Computed values

According to r2SCAN+SOC, a neutral Ta-on-W antisite (site 1 of 2) in TaNb3W2C3 (P3m1) (36-atom cell) has a density of states within about 0.4 eV of the Fermi energy of 0.362 states/eV per atom. According to r2SCAN, a neutral Ge vacancy (VGe) (site 3 of 5) in Sn5Ge5Si6 (P3m1, no. 156) (48-atom supercell) has a calculated HOMO-LUMO gap of 0.000 eV.